{"formula": "HfZrCuAgSn4", "sg": "Pm", "case": "2 + 2 superlattice", "xc": "PET-OMat-S (machine-learned potential)", "volume [Å³/atom]": 21.0}
{"formula": "Ti5Cr", "sg": "P-62m", "xc": "r2SCAN", "calculated band gap [eV]": 0.00}